- bixbyite In2O3, oxygen-site selenium (Se(O)), charge state +4, off-site Se (interstitial–vacancy-like), free-carrier scattering neglected, defect concentration 1×10²⁰ cm⁻³: PBEsol (partly with r2SCAN force constants) + T-matrix and Boltzmann transport (remark: the same calculation in r2SCAN missed its lab check on dopants that give free carriers) mode-averaged phonon scattering rate at 0.5 THz due solely to defect-induced mass disorder 0.0052 ns⁻¹, mode-averaged phonon scattering rate at 1 THz due solely to defect-induced mass disorder 0.085 ns⁻¹, mode-averaged phonon scattering rate at 1.5 THz due solely to defect-induced mass disorder 0.47 ns⁻¹, mode-averaged phonon scattering rate at 2 THz due solely to defect-induced mass disorder 1.8 ns⁻¹, mode-averaged phonon scattering rate at 3 THz due solely to defect-induced mass disorder 6.5 ns⁻¹, mode-averaged phonon scattering rate at 4 THz due solely to defect-induced mass disorder 11 ns⁻¹